First-principles data

1. (101) surface of α-cristobalite SiO₂ with 4.9 Q³ silanols/nm², band of the rock of CH3 bonded to N (mixed with the rock of CH3 bonded to C; the lower in wavenumber of 2 such; 2 modes per cell) at the reacting site before the step O-Hf(NEtMe)(OH)2* + H2O → O-Hf(OH)3* + HNEtMe (earlier: Hf(NEtMe)4 binds at O-H and loses NEtMe as HNEtMe, then H2O replaces the grafted group's NEtMe with OH, releasing HNEtMe (twice)), slab model with a cell area of 1.6 nm²: r²SCAN+rVV10 participation of the named motion in the band 52 %